Q: What does r²SCAN give for La3AlC (space group Pm-3m)?
A: The ε_2 at 3 eV excluding the intraband (Drude) term is 9.5 and the ε_2 at 5 eV excluding the intraband (Drude) term is 7.5.

Q: What does r²SCAN give for YbAmO4 (space group R-3m)?
A: The ε_2 at 0.5 eV excluding the intraband (Drude) term is 11, the ε_2 at 0.75 eV excluding the intraband (Drude) term is 7.3, the ε_2 at 1 eV excluding the intraband (Drude) term is 10, the ε_2 at 1.25 eV excluding the intraband (Drude) term is 5.4, the ε_2 at 1.5 eV excluding the intraband (Drude) term is 4.4 and the ε_2 at 2 eV excluding the intraband (Drude) term is 3.7.

Task: estimate the r²SCAN result for Cu1 Ga5 Zr1 (space group P4/mmm).
Answer: ε_2 at 3 eV excluding the intraband (Drude) term 19 and ε_2 at 5 eV excluding the intraband (Drude) term 9.1

Task: estimate the r²SCAN result for Au1 Y6 Zn5 (space group Cmmm).
Answer: ε_2 at 3 eV excluding the intraband (Drude) term 12 and ε_2 at 5 eV excluding the intraband (Drude) term 4.7

Task: estimate the r²SCAN result for Cu2 Ti1 Zn1 (space group Fm-3m).
Answer: ε_2 at 3 eV excluding the intraband (Drude) term 11 and ε_2 at 5 eV excluding the intraband (Drude) term 11

Q: What does r²SCAN give for In4 Sn1 (space group C2/m)?
A: The ε_2 at 0.5 eV excluding the intraband (Drude) term is 176, the ε_2 at 0.75 eV excluding the intraband (Drude) term is 79, the ε_2 at 1 eV excluding the intraband (Drude) term is 54, the ε_2 at 1.25 eV excluding the intraband (Drude) term is 35, the ε_2 at 1.5 eV excluding the intraband (Drude) term is 36 and the ε_2 at 2 eV excluding the intraband (Drude) term is 17.

Task: estimate the r²SCAN result for Ag4 Mg3 Y1 (space group P4/mmm).
Answer: ε_2 at 3 eV excluding the intraband (Drude) term 6.0 and ε_2 at 5 eV excluding the intraband (Drude) term 5.9

Task: estimate the r²SCAN result for Al1 S2 Se1 Y4 (space group P2/m).
Answer: ε_2 at 3 eV excluding the intraband (Drude) term 6.3 and ε_2 at 5 eV excluding the intraband (Drude) term 5.4

Task: estimate the r²SCAN result for Cu1 Ga2 La1 Pt1 (space group P4/nmm).
Answer: ε_2 at 3 eV excluding the intraband (Drude) term 7.5 and ε_2 at 5 eV excluding the intraband (Drude) term 7.3

Task: estimate the r²SCAN result for Cr5Pt3 (space group Cmmm).
Answer: ε_2 at 0.5 eV excluding the intraband (Drude) term 42, ε_2 at 0.75 eV excluding the intraband (Drude) term 42, ε_2 at 1 eV excluding the intraband (Drude) term 41, ε_2 at 1.25 eV excluding the intraband (Drude) term 34, ε_2 at 1.5 eV excluding the intraband (Drude) term 27 and ε_2 at 2 eV excluding the intraband (Drude) term 22

Task: estimate the r²SCAN result for Ir4 Pd1 Ta5 (space group P4/mmm).
Answer: ε_2 at 3 eV excluding the intraband (Drude) term 21 and ε_2 at 5 eV excluding the intraband (Drude) term 13

Task: estimate the r²SCAN result for HfRu2Zn (space group P4/mmm).
Answer: ε_2 at 3 eV excluding the intraband (Drude) term 18 and ε_2 at 5 eV excluding the intraband (Drude) term 11

Task: estimate the r²SCAN+rVV10 result for Bi2 Ca1 Hf1 (space group R-3m).
Answer: ε_2 at 0.5 eV excluding the intraband (Drude) term 5.6, ε_2 at 0.75 eV excluding the intraband (Drude) term 7.8, ε_2 at 1 eV excluding the intraband (Drude) term 22, ε_2 at 1.25 eV excluding the intraband (Drude) term 23, ε_2 at 1.5 eV excluding the intraband (Drude) term 23 and ε_2 at 2 eV excluding the intraband (Drude) term 8.6

Q: What does r²SCAN give for Ag2Au3Zn2 (space group C2/m)?
A: The ε_2 at 3 eV excluding the intraband (Drude) term is 6.2 and the ε_2 at 5 eV excluding the intraband (Drude) term is 4.0.

Q: What does r²SCAN give for As4 S1 Sc5 (space group I4/m)?
A: The ε_2 at 0.5 eV excluding the intraband (Drude) term is 1.9, the ε_2 at 0.75 eV excluding the intraband (Drude) term is 1.1, the ε_2 at 1 eV excluding the intraband (Drude) term is 2.7, the ε_2 at 1.25 eV excluding the intraband (Drude) term is 6.1, the ε_2 at 1.5 eV excluding the intraband (Drude) term is 8.6 and the ε_2 at 2 eV excluding the intraband (Drude) term is 10.

Task: estimate the r²SCAN result for Au6 Ba1 Sn2 (space group P4/mmm).
Answer: ε_2 at 3 eV excluding the intraband (Drude) term 8.5 and ε_2 at 5 eV excluding the intraband (Drude) term 4.5

Q: What does r²SCAN give for As2 Cr1 Zr1 (space group P-3m1)?
A: The ε_2 at 0.5 eV excluding the intraband (Drude) term is 46, the ε_2 at 0.75 eV excluding the intraband (Drude) term is 29, the ε_2 at 1 eV excluding the intraband (Drude) term is 27, the ε_2 at 1.25 eV excluding the intraband (Drude) term is 30, the ε_2 at 1.5 eV excluding the intraband (Drude) term is 19 and the ε_2 at 2 eV excluding the intraband (Drude) term is 11.

Task: estimate the r²SCAN result for HfPd6Au (space group P4/mmm).
Answer: ε_2 at 3 eV excluding the intraband (Drude) term 18 and ε_2 at 5 eV excluding the intraband (Drude) term 6.9

Q: What does r²SCAN give for Ge1 Hf3 Sb2 Zr3 (space group P-62m)?
A: The ε_2 at 0.5 eV excluding the intraband (Drude) term is 35, the ε_2 at 0.75 eV excluding the intraband (Drude) term is 40, the ε_2 at 1 eV excluding the intraband (Drude) term is 33, the ε_2 at 1.25 eV excluding the intraband (Drude) term is 31, the ε_2 at 1.5 eV excluding the intraband (Drude) term is 31 and the ε_2 at 2 eV excluding the intraband (Drude) term is 28.

Task: estimate the r²SCAN result for Au3 Ba1 Ga1 (space group P4/nmm).
Answer: ε_2 at 3 eV excluding the intraband (Drude) term 12 and ε_2 at 5 eV excluding the intraband (Drude) term 5.5

Task: estimate the r²SCAN result for Sc2HfRh5Si2 (space group P4/mbm).
Answer: ε_2 at 3 eV excluding the intraband (Drude) term 15 and ε_2 at 5 eV excluding the intraband (Drude) term 11

Q: What does r²SCAN give for In8 Sr2 Zn1 (space group P4/mmm)?
A: The ε_2 at 3 eV excluding the intraband (Drude) term is 6.4 and the ε_2 at 5 eV excluding the intraband (Drude) term is 3.4.

Q: What does r²SCAN give for Ba2 Pd1 Pt3 (space group R-3m)?
A: The ε_2 at 3 eV excluding the intraband (Drude) term is 9.5 and the ε_2 at 5 eV excluding the intraband (Drude) term is 7.8.

Task: estimate the r²SCAN result for Os1 Si1 Ti1 (space group Ima2).
Answer: ε_2 at 3 eV excluding the intraband (Drude) term 23 and ε_2 at 5 eV excluding the intraband (Drude) term 9.8

Q: What does r²SCAN give for In2 Sr3 Zn4 (space group C2/m)?
A: The ε_2 at 3 eV excluding the intraband (Drude) term is 7.3 and the ε_2 at 5 eV excluding the intraband (Drude) term is 3.9.

Q: What does r²SCAN give for Ni4AlSi (space group Pmc21)?
A: The ε_2 at 3 eV excluding the intraband (Drude) term is 9.3 and the ε_2 at 5 eV excluding the intraband (Drude) term is 8.6.

Task: estimate the r²SCAN result for Ir1 Ta1 V2 (space group P42/mmc).
Answer: ε_2 at 0.5 eV excluding the intraband (Drude) term 90, ε_2 at 0.75 eV excluding the intraband (Drude) term 82, ε_2 at 1 eV excluding the intraband (Drude) term 55, ε_2 at 1.25 eV excluding the intraband (Drude) term 46, ε_2 at 1.5 eV excluding the intraband (Drude) term 44 and ε_2 at 2 eV excluding the intraband (Drude) term 39

Q: What does r²SCAN give for LaPt2P2 (space group P4/nmm)?
A: The ε_2 at 3 eV excluding the intraband (Drude) term is 13 and the ε_2 at 5 eV excluding the intraband (Drude) term is 9.0.

Task: estimate the r²SCAN+rVV10 result for As3 Ge1 La6 P2 (space group C2/m).
Answer: ε_2 at 3 eV excluding the intraband (Drude) term 7.3 and ε_2 at 5 eV excluding the intraband (Drude) term 7.2

Task: estimate the r²SCAN result for Li3CdGa (space group P21/m).
Answer: ε_2 at 0.5 eV excluding the intraband (Drude) term 35, ε_2 at 0.75 eV excluding the intraband (Drude) term 32, ε_2 at 1 eV excluding the intraband (Drude) term 21, ε_2 at 1.25 eV excluding the intraband (Drude) term 15, ε_2 at 1.5 eV excluding the intraband (Drude) term 13 and ε_2 at 2 eV excluding the intraband (Drude) term 15

Q: What does r²SCAN give for tetragonal yttrium dicarbide (space group I4/mmm)?
A: The ε_2 at 0.5 eV excluding the intraband (Drude) term is 4.9, the ε_2 at 0.75 eV excluding the intraband (Drude) term is 1.2, the ε_2 at 1 eV excluding the intraband (Drude) term is 0.56, the ε_2 at 1.25 eV excluding the intraband (Drude) term is 0.33, the ε_2 at 1.5 eV excluding the intraband (Drude) term is 0.22 and the ε_2 at 2 eV excluding the intraband (Drude) term is 0.14.

Task: estimate the r²SCAN result for Au1 Ca2 In7 (space group P-4m2).
Answer: ε_2 at 0.5 eV excluding the intraband (Drude) term 34, ε_2 at 0.75 eV excluding the intraband (Drude) term 28, ε_2 at 1 eV excluding the intraband (Drude) term 32, ε_2 at 1.25 eV excluding the intraband (Drude) term 28, ε_2 at 1.5 eV excluding the intraband (Drude) term 37 and ε_2 at 2 eV excluding the intraband (Drude) term 31